Simulation summary

formula; symmetry; case; functional; result
AcAsS; P4mm, tetragonal; -; r²SCAN; bulk modulus 66 GPa
Cu₁₄MgO₁₆; P1, triclinic; -; r2SCAN+U+rVV10; "shear modulus 43 GPa; Young's modulus 115 GPa"
Y3InSbAsTe2; R3m; -; r²SCAN; bulk modulus 44 GPa
scandium carbodiimide (Sc₂(CN₂)₃); R3̄c, rhombohedral; -; HSE06; formation energy -0.8 eV/atom
Ga2AlN3; Imm2; -; r2SCAN+rVV10; "density 5.25 g/cm³; energy above competing phases 12 meV/atom; cohesive energy 5.05 eV/atom"
titanium pyrophosphate (TiP₂O₇); P2₁/c, monoclinic; -; r²SCAN; magnetic moment 0.0 μB/atom
ordered Na₀.₅Li₀.₅Sr₄SiS₄; C2, monoclinic; -; r2SCANh; volume 27 Å³/atom
Li2CoN; P-3m1; -; r²SCAN; "mean surface energy of the equilibrium shape 0.68 J/m²; share of the equilibrium shape on its main form of face 82 %; flatness of the equilibrium shape 1; elongation of the equilibrium shape 3.64; sphericity of the equilibrium shape 0.77; formation energy of a 5 nm particle -0.308 eV per atom"
WTc2Ge; Fm-3m; -; r²SCAN; magnetic moment 0.0 μB/atom
CoIr; P3̄m1, trigonal; (0001) face; r²SCAN; surface energy 1.7 J/m2
LiRh₄InGa₄; P4/m, tetragonal; -; a learned potential, on a structure that the potential relaxed and DFT didn't; "volume by a learned potential, on a structure that it relaxed and DFT didn't 14.47 Å³ per atom; formation energy by a learned potential, on a structure that it relaxed and DFT didn't -0.658 eV per atom; energy above rivals by a learned potential, on a structure that it relaxed and DFT didn't 32 meV per atom"
Zr2PTe2; R-3m; -; r2SCAN+rVV10; "density 6.19 g/cm³; cohesive energy 5.39 eV/atom; states at Fermi level 0.336 per eV per atom"